{"formula": "SiH3 adsorbed on fluorinated monoclinic HfO2(-111), with 18.3 F per nm²", "case": "coverage 0.76 per nm², intact", "xc": "ωB97M-V//r2SCAN+rVV10", "remark": "not checked against measurements; the surface is metastable, as it has a lower form; a bond of the surface opens", "adsorption energy (negative if bound) [eV]": -0.93}
{"formula": "Al₅Mo", "sg": "R3̄c", "case": "Clᵢ center", "xc": "r²SCAN", "relaxation volume (192-site supercell) [Å³]": 25.8, "distance from the defect atom to the nearest Al atom [Å]": 2.23}
{"formula": "MoO2Cl2 adsorbed on bare NiAl(110)", "case": "coverage 1.08 per nm², intact", "xc": "r2SCAN+rVV10", "net Bader charge on the adsorbate [e]": -2.13, "work function change on adsorption [eV]": 0.31}
{"formula": "a-Al₂O₃ (7.2 OH/nm²)", "case": "reaction [C2H5O]* + MoO2Cl2 → Cl* + [C2H5O]MoO2Cl at a full inhibitor layer of ethanol (bound by EtOH + OH* → C2H5O* + H2O; 5.4 per nm²), A = 1.11 nm² per cell", "xc": "r2SCAN+rVV10", "remark": "not checked against measurements; one patch of a glass that a learned potential made; the slab has a lower form", "reaction energy (from the separated reactants to the adsorbed products) [eV]": -0.77}
{"formula": "hydroxylated (111) surface of MgO with a bridging OH coverage of 13.1 nm⁻²", "case": "O atom (bonded to O and 3 Mg of the surface) of reacted atomic O (turned into HO2 (with OH from the slab, on Mg)), coverage 1.09 × 10¹⁴ cm⁻²", "xc": "PBEsol ΔSCF on r2SCAN+rVV10 geometries", "remark": "other products may be lower; less sure, as electrons probably drifted into a level that the hole pulls down", "core-level O 1s binding energy (from the vacuum level of the adsorbate-free surface, calibrated to one measured line) [eV]": 534.97, "core-level O 1s binding-energy shift (relative to the substrate's own line) [eV]": 2.61}
{"formula": "short-circuited RuO₂(110)/P4mm-BaTiO₃(001)/RuO₂(110) heterostructure with O-terminated RuO₂ at both interfaces", "case": "11 cation planes thick, ending in TiO2, rutile RuO2 strained to fit the film, abrupt single-domain model", "xc": "RPBE on r2SCAN+rVV10 geometries", "remark": "the same calculation in r2SCAN+rVV10 missed its lab check; sensitive to spin; includes any change in the interface's bonding", "change in the electron barrier on polarization switching (pointing away from the electrode minus toward it) [eV]": 0.04}
{"formula": "dissociative attachment process e + InFCl → Cl + InF⁻ in the gas phase", "xc": "B2GP-PLYP-D3(BJ)//ωB97X-D3(BJ)", "remark": "not checked against measurements", "thermochemical threshold energy at 0 K [eV]": 1.46}
{"formula": "amorphous In-Ga-Zn oxide (In:Ga:Zn = 1:4:1)", "case": "O atom (bonded to 1 In, 1 Ga and 1 Zn; 3.60 Å from the defect) at an O vacancy holding two H (charge +2; as one H on metal and a hydroxyl; the missing O was bonded to 1 In and 2 Ga; nearest metals Ga at 1.6 Å, Ga at 2.0 Å, In at 2.6 Å, Ga at 3.2 Å and Ga at 3.3 Å)", "xc": "r²SCAN", "remark": "such values missed their lab check; a learned potential made the glass", "quadrupole coupling C_Q of ¹⁷O [MHz]": 5.09, "field-gradient asymmetry η": 0.57}
{"formula": "isolated slab with 4 metal-atom layers built from bulk antipolar Pbca ZrO₂ in the (001) orientation", "case": "hkl relative to a 10.1 Å × 5.3 Å × 5.1 Å cell, unpassivated", "xc": "r2SCAN+rVV10", "remark": "this method missed its lab check; it may have no barrier to the lower form; only metastable", "change from the bulk in the spacing between cation layers 1 and 2 (counted from the surface, mean of both faces) [%]": -1.9, "change from the bulk in the spacing between cation layers 2 and 3 (counted from the surface, mean of both faces) [%]": 0.3}
{"formula": "amorphous SiO2 with 4.1 OH per nm², carrying the product of O-H* + Mo(C6H6)2 → O-Mo(C6H6)(C6H6·H)*", "case": "reaction Mo(C6H6)(C6H6·H)* + H2 → Mo(C6H6·H)(H2)* + C6H6 (with further changes of bonds, with the co-reactant's H-H bond parted), 1.45 nm² cell", "xc": "rev-vdW-DF2//r2SCAN+rVV10", "remark": "not checked against measurements; a lower path may exist; from a constrained structure, not a true saddle; one patch of a glass that a learned potential made; the precursor's own reaction is doubtful; the slab has a lower form", "activation barrier (from the adsorbed state) [eV]": 1.21, "transition-state energy (relative to the separated reactants) [eV]": 1.12}
{"formula": "bare cobalt (0001) substrate", "case": "band of the symmetric C-H stretch of CH2 bonded to C and S (one mode per cell) at the reacting site after the step EtSH → SEt* + H* (EtSH dissociates at a bond to H), in-plane cell area of 0.8 nm²", "xc": "PBEsol", "remark": "such values missed their lab check in r2SCAN+rVV10; the product may have lower forms", "harmonic wavenumber [cm-1]": 2975}
{"formula": "CoCl₂(101̄4) carrying one additional CoCl₂ formula unit", "case": "reaction Co* + TMEDA(g) → Co(TMEDA)* (TMEDA = tetramethylethylenediamine) at the added Co atom (originally bonded to 4 Cl), surface area of 1.49 nm² per cell", "xc": "HSE06-D3(BJ)//r2SCAN+rVV10", "remark": "not checked against measurements", "reaction energy of the ligand's uptake [eV]": -2.58}
{"formula": "H2 adsorbed on Ru(0001) precovered with 1.3 dmbd per nm²", "case": "1.59 nm² cell, dmbd: 2,3-dimethylbutadiene", "xc": "rev-vdW-DF2", "remark": "this method missed its lab check on clean surfaces; it may split as it lands; the clean surface's cell may differ in width", "change in adsorption energy from the clean surface (positive if weaker) [eV]": 0.05}
{"formula": "amorphous 4:2:3 indium-gallium-zinc oxide", "case": "O atom (bonded to 3 In and 1 Ga; 3.85 Å from the defect) at interstitial H (charge -1; as a hydroxyl; nearest metals Zn at 2.5 Å, Zn at 2.5 Å, In at 2.6 Å, In at 2.9 Å and In at 3.0 Å)", "xc": "HSE06 on r2SCAN geometries", "remark": "such values missed their lab check; a learned potential made the glass; it may ionize in a larger cell; metals trap two of the electrons, and in HSE06 such forms are almost never as stable as charge +1", "quadrupole coupling C_Q of ¹⁷O [MHz]": 2.99}
{"formula": "formation of AsH₂Br and InBr(OH)₂(H₂O) from Br₂ and In(OH)₂(AsH₂)(H₂O) in aqueous solution", "case": "un-ionized molecules at 1 M in pure water, without explicit solvation", "xc": "ωB97M-V/C-PCM//B3LYP-D4", "remark": "checked against only a few measurements", "Gibbs energy of reaction at 25 °C [kJ/mol]": -198.2}
{"formula": "gas-phase reaction SnH3I → SnH2 + HI", "xc": "transition-state theory on PBE0-D3(BJ)", "remark": "not checked against measurements; the saddle lies below the separated products", "log10 of the high-pressure rate constant in s⁻¹ (200 °C)": -4.6, "log10 of the high-pressure rate constant in s⁻¹ (300 °C)": -1.4, "log10 of the high-pressure rate constant in s⁻¹ (400 °C)": 0.9}
{"formula": "O-covered Ir(111) (0.25 ML, fcc sites, 2×2)", "case": "O atom (in C5MoO5; bonded to C; O-C 1.13 Å) of reacted Mo(CO)6 (split into C5MoO5 (on Ir and O) and CO (on Ir)), coverage 0.98 × 10¹⁴ cm⁻²", "xc": "r2SCAN ΔSCF on r2SCAN+rVV10 geometries", "remark": "not checked against measurements; other products may be lower", "initial-state part of the O 1s shift (relative to O bonded to C in gaseous hexacarbonylmolybdenum, after adding the adsorbate-free surface's work function) [eV]": 1.03}
{"formula": "zinc-blende Si₀.₅Ge₀.₅", "case": "Cd_Si center, atomically ordered alloy, net magnetization 2 μB/cell (q = 0), 1 μB/cell (q = -1)", "xc": "HISS", "remark": "the spin is unsure; such values missed their lab check", "emission width at 0 K (electron capture at charge 0) [eV]": 0.14, "emission width at 0 K (hole capture at charge -1) [eV]": 0.08}
{"formula": "an isolated pair of neutral Kr and Hf atoms", "case": "lowest electronic state found, relative to the separate atoms", "xc": "scalar-relativistic MP2", "remark": "not checked against measurements", "interaction energy (0.6 Å apart) [eV]": 1606.2, "interaction energy (0.7 Å apart) [eV]": 896.9, "interaction energy (0.8 Å apart) [eV]": 536.4, "interaction energy (0.9 Å apart) [eV]": 334.7, "interaction energy (1 Å apart) [eV]": 214.1}
{"formula": "5-atom magnesium cluster on the (111) surface of silicon, each top Si atom capped by one H", "xc": "r2SCAN+rVV10", "remark": "this method missed its lab check; reactions weren't searched for, so a lower one may exist", "energy of a form that breaks surface bonds, relative to the lowest intact form [eV]": -1.96}
{"formula": "loss of Cl⁻ from gaseous TaCl₂I⁻ to give TaClI", "xc": "ωB97M-V//ωB97X-D3(BJ)", "remark": "not checked against measurements; a ground state's spin is unsure", "dissociation energy at 0 K [eV]": 2.91}
{"formula": "gas-phase reaction SiCl3(OH) → SiCl3 + OH", "xc": "a collision-limit estimate on ωB97M(2)//PBE0-D3(BJ)", "remark": "not checked against measurements", "log10 of an upper bound on the high-pressure rate constant in s⁻¹ (200 °C)": -42.1, "log10 of an upper bound on the high-pressure rate constant in s⁻¹ (300 °C)": -31.7, "log10 of an upper bound on the high-pressure rate constant in s⁻¹ (400 °C)": -24.3}
{"formula": "cubic boron nitride", "case": "Mg_B center, charge state +1, 2 unpaired electrons, free-carrier scattering neglected", "xc": "r2SCAN + T-matrix and Boltzmann transport", "remark": "this method missed its lab check on dopants that give free carriers; the defect's scattering is probably a little low; leaves out scattering by the defect's spin or reorientation; rough, as its spin state depends on the k-points; sensitive to a small gap between the defect's levels", "lattice thermal conductivity at 300 K (1e17 defects/cm³) [W/(m K)]": 811, "lattice thermal conductivity at 300 K (1e18 defects/cm³) [W/(m K)]": 786, "lattice thermal conductivity at 300 K (1e19 defects/cm³) [W/(m K)]": 652, "lattice thermal conductivity at 300 K (1e20 defects/cm³) [W/(m K)]": 358, "lattice thermal conductivity at 300 K (1e21 defects/cm³) [W/(m K)]": 127}
{"formula": "borophosphosilicate glass with a 3:2:14 molar ratio of boron to phosphorus to silicon (model composition Si₂₈B₆P₄O₇₅)", "case": "reaction B-O + NH3 → B-NH2 + H-O of one molecule with one B-O bond, single site picked for low TS energy, d(B–O) = 1.37 Å, attacked B coordination 3 O, leaving O coordination 1 B + 1 Si, ∠B–O–Si = 144°", "xc": "PBE0-D3(BJ) on r2SCAN+rVV10 geometries", "remark": "the glass is a bond-switching model; the highest of 3 saddles", "calculated gap of the cell at Γ (at the transition state) [eV]": 7.62}